Calculated properties

| formula | symmetry | case | method | remark | result |
|---|---|---|---|---|---|
| SiO2(101) (α-cristobalite, 4.9 single silanols/nm²) | - | band of the symmetric Si-C stretch of CH3 bonded to Si (mixed with the symmetric Si-O stretch of O bonded to two Si; one mode per cell) at the reacting site before the step O-SiMe3* + SiCl4 → O-SiCl3* + SiMe3Cl (earlier: SiMe3(NMe2) binds at O-H and loses NMe2 as HNMe2), 1.6 nm² surface cell | rev-vdW-DF2 | - | average bond length for the stretching mode 1.871 Å |
| HfZrO4 | Pc | Ga on Hf's site next to Y on Hf's site, polar orthorhombic phase, Hf and Zr in alternate (001) planes, charge -1, spin 1/2, about C1 symmetry, nucleus: Ga with 6 O at 1.95 to 2.10 Å, part of the defect, 1.95 Å from the atom with the most spin | DD-PBE0 on HSE06 geometries | a lower, rearranged state exists | N↑ − N↓ in the atom's Voronoi cell -0.011 electrons |
| clean germanium (001) surface with a 2×1 reconstruction | - | reaction Si2H6(g) → Si2H5* + H* (dissociative adsorption; Si2H5 goes to the P atom and H to the Ge atom) at the two atoms of one dimer (bare Ge and bare P), 2.56 nm² supercell | transition-state theory on rev-vdW-DF2//r2SCAN+rVV10 | r2SCAN+rVV10 missed its lab check on barriers | log10 of the gas-surface reaction rate in s⁻¹ per free site at a reactant gas pressure of 1 Torr and 300 °C 0.8; log10 of the gas-surface reaction rate in s⁻¹ per free site at a reactant gas pressure of 1 Torr and 400 °C 0.9; log10 of the gas-surface reaction rate in s⁻¹ per free site at a reactant gas pressure of 1 Torr and 500 °C 1.0; log10 of the surface reaction rate constant in s⁻¹, starting from the adsorbed state, at 300 °C 8.3; log10 of the surface reaction rate constant in s⁻¹, starting from the adsorbed state, at 400 °C 8.8; log10 of the surface reaction rate constant in s⁻¹, starting from the adsorbed state, at 500 °C 9.2 |
| amorphous indium gallium zinc oxide with an atomic ratio of In:Ga:Zn = 2:3:1 | - | O atom (bonded to 1 In, 2 Ga and 1 Zn; 3.35 Å from the defect) at interstitial H (charge -1; as H on metal; nearest metals In at 1.9 Å, In at 2.0 Å, Ga at 3.0 Å, Ga at 3.2 Å and In at 3.4 Å) | LAK on r2SCAN geometries | such values missed their lab check; a learned potential made the glass; the structure isn't a minimum in HSE06; usually not the lowest form at this charge | C_Q (e²qQ/h) of ¹⁷O 4.75 MHz |